Computed values

At the a mean-field microkinetic model on r²SCAN+rVV10//rev-vdW-DF2 (worse than guessing on published processes) level, thermal ALD of NbSi2 on Si-terminated NbSi2(10-12) from NbCl5, then SiH4, then H2 (doses: 10 Pa for 2 s then 100 Pa for 10 s then 100 Pa for 10 s, with 5 s purges) (remark: this model missed its lab check; some by-products' volatility is assumed; saturation is unsure, as dense layers rebuild the surface; etching; that may be false, as this functional puts deposition too far uphill; the amount may depend on the film's assumed reach) shows a net Nb growth per cycle (200 °C) of -0.18 atoms/nm², a net Si growth per cycle (200 °C) of -0.36 atoms/nm², a net Nb growth per cycle (300 °C) of -5.0 atoms/nm², a net Si growth per cycle (300 °C) of -10 atoms/nm², a net Nb growth per cycle (400 °C) of -5.0 atoms/nm² and a net Si growth per cycle (400 °C) of -10 atoms/nm².
According to scalar-relativistic r²SCAN, a free pair of neutral fluorine and mercury atoms (lowest electronic state found, spin-unrestricted) has an expectation value of S² (2 Å apart) of 0.76.
At the RPBE//r²SCAN+rVV10 level, the reaction Hf(CF3COO)* + CF3COOH(g) → Hf(CF3COO)2* + H* (on O) at a top Hf atom (originally bonded to 6 O) on clean (-111)-oriented slab of monoclinic HfO2 (1.31 nm² cell) (remark: not checked against measurements; a state may be metastable) shows a reaction energy of the ligand's uptake of -0.46 eV.
According to ωB97M-V/SMD//B3LYP-D4 with no outer waters, the aqueous conversion of [In(NH2OH)3(H2O)3]³⁺ (octahedral, singlet, ligand bound by 3 O on N, protonated at amine N ×3) to [In(NH2OH)3(H2O)4]³⁺ (pentagonal bipyramidal, singlet, ligand bound by 3 O on N, protonated at amine N ×3) (balanced by liquid water; ligand, in any protonation state: hydroxylamine) (remark: not checked against measurements) has a standard Gibbs energy change at 25 °C of 15.3 kJ/mol.
According to HSE06-D3(BJ)//r²SCAN+rVV10, the reaction Zn* + 2 F* + CH3OH(g) → Zn vacancy + ZnF(OCH3)(g) + HF(g) at a top Zn atom (originally bonded to 4 F and 1 O) on fluorinated wurtzite ZnO(10-10), with 11.9 F per nm² (1.34 nm² cell) (remark: r2SCAN+rVV10 missed its lab check on which materials etch; the surface is metastable, as it has a lower form) has an overall reaction energy per atom removed of 2.96 eV.
According to r2SCAN meta-GGA, Mn in an interstitial position in monoclinic HfO2 (P2_1/c) (remark: this charge state isn't settled) has a Bader charge of the Mn atom (defect charge +1) of 0.94 e.
At the a collision-limit estimate on CCSD(T)//PBE0-D3(BJ) level, the gas-phase reaction PtI → Pt + I (remark: not checked against measurements; spin-orbit coupling is treated only roughly; a ground state's spin is unsure; the program warned about an electronic state) shows a log10 of an upper bound on the high-pressure rate constant in s⁻¹ (200 °C) of -9.6, a log10 of an upper bound on the high-pressure rate constant in s⁻¹ (300 °C) of -5.4 and a log10 of an upper bound on the high-pressure rate constant in s⁻¹ (400 °C) of -2.4.
According to scalar-relativistic r²SCAN, a free pair of neutral nitrogen and nickel atoms (lowest electronic state found) has a highest occupied orbital energy (0.125 Å apart) of -6.52 eV, a highest occupied orbital energy (0.15 Å apart) of -6.11 eV, a highest occupied orbital energy (0.2 Å apart) of -5.51 eV, a highest occupied orbital energy (0.25 Å apart) of -5.49 eV, a highest occupied orbital energy (0.3 Å apart) of -5.64 eV and a highest occupied orbital energy (0.35 Å apart) of -5.79 eV.